* (001)-oriented tetragonal TiPt₂Au surface in P4/nmm, #129, another cut: r2SCAN meta-GGA E_surf 1.8 J m⁻²
* Sr2CuNiN2 in P21/m, (100) surface: r2SCAN meta-GGA E_surf 0.7 J m⁻²
* (100)-oriented tetragonal CrZrO₅ surface in P4/n, #85, no spin: r2SCAN+rVV10 E_surf 0.7 J m⁻²
* Li3Pt2 in R-3m, (01-12) surface: GGA-PBE E_surf 0.8 J m⁻²